Simulation summary

DFT-HSE06 gives a Cd substitutional on Al (site 1 of 2) in ordered Ga0.25Al0.75As (Pmm2) (1/12 substitution) a calculated largest energy gap near the Fermi level of 1.915 eV and a calculated HOMO-LUMO energy gap ΔEHL of 0.000 eV. As measured, undoped Ga0.25Al0.75As (alloy, F-43m) has a band gap of 2.0 eV (300 K, indirect, Schottky barrier photoresponse).

DFT-HSE06 predicts that an As substitutional on S (site 3 of 3) in a sheet of In2S3 (indium sulfide) (1/12 substitution) has a calculated largest energy gap near the Fermi level of 1.524 eV, a calculated HOMO-LUMO energy gap ΔEHL of 1.524 eV, a net spin magnetisation per cell of 1 μB and a maximum local spin moment of 0.396 μB.